Simulation summary

Q: What does HSE06 hybrid DFT give for the V(In)-O(P) associate in zincblende indium phosphide (space group No. 216) (remark: O_P–v_In(+2) can rearrange into a lower defect; O_P–v_In can rearrange into a lower defect; the host may rearrange around O_P–v_In(+2))?
A: The metastable (+/2+) level relative to the valence band maximum is 0.24 eV and the metastable (+/2+) level's depth below the conduction band minimum is 1.11 eV.

Q: What does r2SCAN meta-GGA give for a (101)-oriented surface of Pt2SrSb2 (space group No. 129) (top layer a half layer of Sr, then a half layer of Sr and PtSb)?
A: The E_surf is 0.7 J m⁻².

Q: What does r2SCAN meta-GGA give for a (0001)-oriented surface of HoHSe (space group No. 187) (top layer a half layer of Se, then HoH, from the bulk band edges) (remark: 4f levels left out)?
A: The valence band maximum below the vacuum level is 6.3 eV.

Q: What does r²SCAN+U give for a (011)-oriented surface of Co2BiBP2O10 (space group No. 11) (top layer O, then O, O and P)?
A: The occupied surface-state energy referenced to the valence band top is 0.69 eV, the bulk CBM minus lowest unoccupied surface-state energy is 0.38 eV and the mean tensile surface stress (τ11 + τ22)/2 is 0.6 N/m.

Task: estimate the HSE06 hybrid DFT result for the Nb(Hf)-C(O) associate in baddeleyite-type hafnia.
Answer: (3+/4+) level relative to the valence band maximum 2.18 eV, (3+/4+) level's depth below the conduction band minimum 3.51 eV, (2+/3+) level relative to the valence band maximum 2.55 eV, (2+/3+) level's depth below the conduction band minimum 3.14 eV, (-/2+) level relative to the valence band maximum 2.66 eV and (-/2+) level's depth below the conduction band minimum 3.03 eV

Task: estimate the r2SCAN meta-GGA result for a (011)-oriented surface of double perovskite IrLa2LiO6 (top layer O, then La, from the bulk band edges).
Answer: electron affinity 3.7 eV

Q: What does HSE06 hybrid DFT give for the Li(Ga)-Ca(Ga) associate in monoclinic gallium(III) oxide (remark: the host may rearrange around Ca_Ga–Li_Ga(+1))?
A: The (0/+) level relative to the valence band maximum is 0.79 eV and the (0/+) level's depth below the conduction band minimum is 3.39 eV.

Task: estimate the HSE06 hybrid DFT result for a (001)-oriented surface of MgAg2SiSe3S (space group No. 8) (top layer a half layer of Ag, then Se, from the bulk band edges).
Answer: valence band maximum below the vacuum level 5.5 eV